| Compound | Space group | Theory | V/N [Å^3/atom] |
|---|---|---|---|
| HfNiGe | #62 | PET-OMat-S (machine-learned potential) | 15.4 |
| YLuSc2InN5 | #5 | MACE-MPA-0 (machine-learned potential) | 12.8 |
| Sc4AsS2 | #63 | DFT (PBEsol) | 18.5 |
| Cs2WOBr5 | #107 | PET-MAD-S 1.6 (machine-learned potential) | 33.9 |